Simulation summary

Task: estimate the DFT-r2SCAN result for HfCoP [Pnma].
Answer: V/N 13.4 Å^3/atom

Q: What does r2SCAN with independent particles and HSE06's gap, at 589 nm give for Nb9O21(AsO4) [No. 82] (gap: HSE06, wavelength: 589, thickness: 500)?
A: The refractive index at 589 nm (for photon energies below the direct gap) is 2.25 and the refractive-index anisotropy Δn at 589 nm (when below the direct energy gap) is 0.020.

Task: estimate the DFT-r2SCAN result for Mn3CoRu4 [P63/mmc].
Answer: magnetic moment 0.00 μ_B/atom

Task: estimate the DFT-r2SCAN result for YCr [No. 57].
Answer: magnetic moment 0.06 μ_B/atom

Task: estimate the DFT-r2SCAN result for MgCoMnAlO6 [R-3].
Answer: V/N 8.9 Å^3/atom

Q: What does r2SCAN+rVV10 give for YBiO [P4/mmm] (no spin)?
A: The V/N is 21.7 Å^3/atom.

Task: estimate the DFT-r2SCAN result for BaSn2AsN [No. 164].
Answer: ρ 4.51 g cm⁻³, decomposition energy ΔEd (compound minus competing phases) 108 meV/atom, cohesive energy 3.70 eV atom⁻¹ and density of states at the Fermi level 0.04 per eV per atom

Task: estimate the DFT-r2SCAN result for VN [No. 194].
Answer: G-modulus 249.9 GPa and E 607 GPa
Experimentally, VN (Fm-3m) has a shear modulus of 159 GPa (isotropic average). Experimentally, VN (NaCl type, Fm-3m) has a Young's modulus of 357 GPa.

Q: What does DFT-r2SCAN give for Sr2LaGaS5 [No. 14]?
A: The magnetic moment is 0.00 μ_B/atom.

Q: What does r2SCAN+rVV10 give for MoSe [No. 25]?
A: The magnetic moment is 0.00 μ_B/atom.

Q: What does r2SCAN+U give for LiNi2Fe2ScO4(BO3)2 [No. 55]?
A: The V/N is 9.7 Å^3/atom.

Q: What does optB86b-vdW give for TiGeSb2S6 [No. 182]?
A: The V/N is 23.9 Å^3/atom.

Task: estimate the DFT-HSE06 result for (CH3F)2(Cl2) [No. 12].
Answer: theoretical smallest direct gap 4.66 eV

Q: What does DFT-r2SCAN give for Fe3Ni4 [No. 139]?
A: The maximum local magnetic moment is 3.10 μ_B, the saturation magnetisation μ_0M_s is 1.69 T, the absolute spin polarisation at the Fermi level is 62 % and the magnetic energy difference ΔE = E_other − EFM (lowest-energy other order) is 8 meV per magnetic atom.

Q: What does DFT-r2SCAN give for Fe9Be9AlSi8 [No. 107]?
A: The V/N is 9.6 Å^3/atom.

Q: What does DFT-r2SCAN give for the (100) surface of La6Gd2O11 [Pm] (remark: may be polar)?
A: The E_surf is 0.91 J/m^2.